SiH3SiH2 adsorbed on the (111) surface of Ir precovered with 2.5 Me-amd per nm², 1.61 nm² cell, Me-amd: N,N'-dimethylacetamidinate | rev-vdW-DF2 (remark: this method missed its lab check on clean surfaces; a bond is so stretched that an adsorbate may be little more than its pieces) | formation energy (reference species: SiH4(g), H2(g)): -1.98 eV
CHCHCH* → CHCHC* + H* on Rh(100) | rev-vdW-DF2 | C-H bond length in the transition state (breaking bond): 1.56 Å | imaginary frequency of the transition state (magnitude, rigid slab): 743 cm⁻¹ | q_ads(TS), net Bader charge: -0.44 e | ZPVE correction to the forward barrier height: -0.14 eV